DFT results

| Crystal | Space group | Case | measured | Functional | Calculated energy band gap [eV] |
|---|---|---|---|---|---|
| rock-salt InN | Fm-3m | on the lattice of HfN | unstrained InN (P63mc): band gap 0.67 eV | DFT-PBE | 0.8 |